Calculations on Si_Pt–V_Pt defect complex in Pt2Si (space group I4/mmm, #139) with DFT-r2SCAN (remark: not checked against measurements; a lower path may exist) yield a ΔVm for basal-plane hops of 5.9 Å3, a Vineyard attempt frequency in the basal plane of 0.39 THz and an absolute value of the imaginary vibrational frequency at the transition state for diffusion within the basal plane of 1.8 THz.
Calculations on V_Y–V_Si complex in YSi (space group Cmcm, #63) with DFT-r2SCAN (remark: not checked against measurements; a lower path may exist; uses lower magnetic states in which it wasn't relaxed) yield a migration volume along c of -3.2 Å3, a ν* (Vineyard), ∥ c of 34 THz and an absolute value of the imaginary vibrational frequency at the transition state for the jump along the c axis of 1.6 THz.
Calculations on Si_Zr–V_Zr defect complex in ZrSi (space group Cmcm, #63) with DFT-r2SCAN (remark: not checked against measurements; a lower path may exist) yield an a-axis migration volume of 2.6 Å3, a Vineyard prefactor for migration along a of 18 THz and an imaginary mode frequency at the transition state (absolute value), hop along a of 3.2 THz.